Calculated properties

When L12 LuPd3 is calculated with r2SCAN (remark: doubtful), the density of states within about 0.4 eV of the Fermi level is 0.436 states/eV per atom.
When a neutral missing Ti atom (v_{Ti}) in TiNbAlC in P-6m2, hexagonal (32-atom cell) is calculated with PBEsol, the density of states within about 0.4 eV of the Fermi level is 0.381 states/eV per atom.
When Zn substituting for Fe in FeCoPtNi in P2/m (12.5% Zn) is calculated with PBEsol, the density of states within about 0.4 eV of the Fermi level is 0.980 states/eV per atom, the spin polarisation near the Fermi level is -48.38 %, the net spin moment of the cell is 39.63 μB and the largest spin moment on one atom is 2.852 μB.
We ran GFN1-xTB (tight binding) on a neutral missing Si atom (v_{Si}) (site 3 of 5) in Si5C4Ge in Cm, monoclinic (30-atom cell) and found that its density of states within about 0.4 eV of the Fermi level is 0.273 states/eV per atom.
We ran PBE+D3 on CuGaGe2O6 in R3, rhombohedral and found that its density of states within about 0.4 eV of the Fermi level is 0.106 states/eV per atom.
When Ti8Si7Ge in P2/m, monoclinic is calculated with LDA, the density of states within about 0.4 eV of the Fermi level is 0.606 states/eV per atom.
When LaCu2Ge2 in I4/mmm, tetragonal is calculated with PBE, the density of states within about 0.4 eV of the Fermi level is 0.278 states/eV per atom.
When HfZr4TiN6 in Cm, monoclinic is calculated with PBE, the density of states within about 0.4 eV of the Fermi level is 0.300 states/eV per atom.
When a substitutional Au impurity at the Pt site (Au_{Pt}) (next to 4 Bi, 3 Lu and 1 Sc) in LuScPt2Bi2 in R3m, rhombohedral (1 in 8) is calculated with PBE (remark: doubtful), the density of states within about 0.4 eV of the Fermi level is 0.197 states/eV per atom.
When a substitutional S impurity at the Sb site (S_{Sb}) in InAlPSb in R3m, rhombohedral (1 in 7) is calculated with PBEsol, the density of states within about 0.4 eV of the Fermi level is 0.163 states/eV per atom.
We ran r²SCAN+rVV10 on neutral Al on the Mo site (Al_{Mo}) in A15 Mo3Al in Pm-3n, cubic (32-atom cell) and found that its density of states within about 0.4 eV of the Fermi level is 0.480 states/eV per atom.
We ran vdW-DF2 on FePtNi in P3m1, trigonal and found that its density of states within about 0.4 eV of the Fermi level is 0.915 states/eV per atom, its spin polarisation near the Fermi level is -54.30 % and its largest spin moment on one atom is 2.783 μB.
We ran PBE on a neutral missing As atom (v_{As}) in Ga3AsSb2 in P3m1, trigonal (24-atom cell) (remark: doubtful) and found that its density of states within about 0.4 eV of the Fermi level is 0.172 states/eV per atom.
When Ru3Sb in Pm-3m is calculated with PBE, the density of states within about 0.4 eV of the Fermi level is 1.590 states/eV per atom.
When BiSbTe3 in C2/m is calculated with r2SCAN, the density of states within about 0.4 eV of the Fermi level is 0.186 states/eV per atom.
When a substitutional Al impurity at the Ni site (Al_{Ni}) in NiCuSb2 in P-3m1, trigonal (16.7% Al) is calculated with PBEsol, the density of states within about 0.4 eV of the Fermi level is 0.414 states/eV per atom.